Crystal & Symmetry & System & Functional & Result \\
\hline
Mo$_2$S$_7$SeW$_2$ & Cm & +1.2% biaxial strain in the (100) plane & PBE+D3(BJ) & longest distance from S to its first shell of neighbours 2.420 Å; strain normal to the (100) plane -0.401 % \\
MgS$_3$Ti & Cm & - & MACE-MPA-0 (machine-learned potential) & energy of formation -1.23 eV per atom \\
Ga4PAs3 & I-42m & - & PBE & volume 23.0 Å³ per atom \\
Mo$_3$S$_6$Se$_2$W & Pm & -0.5% uniaxial strain along [010] & GW (G0W0 from PBE) & theoretical band gap 1.26 eV \\